Calculated properties

r2SCAN meta-GGA gives an O atom (bonded to 2 Ga and 1 Zn at 1.87 to 1.92 Å) in a-InGaZnO4 (cooling rate 3 K/ps) (pristine, quenched model 4) (remark: such values missed their lab check; a learned potential made the glass) a quadrupole coupling C_Q of ¹⁷O of 5.56 MHz and a field-gradient asymmetry η of 0.46.

r2SCAN meta-GGA gives an O atom (bonded to 4 In; 2.35 Å from the defect) at an O vacancy (charge 0; the missing O was bonded to 4 In; nearest metals In at 1.9 Å, In at 2.1 Å, In at 2.2 Å, In at 2.4 Å and Zn at 3.5 Å) in amorphous ternary oxide containing indium and zinc in a mole ratio of 1 to 1 (remark: such values missed their lab check; a learned potential made the glass; it may ionize in a larger cell) a quadrupole coupling C_Q of ¹⁷O of 2.33 MHz and a field-gradient asymmetry η of 0.33.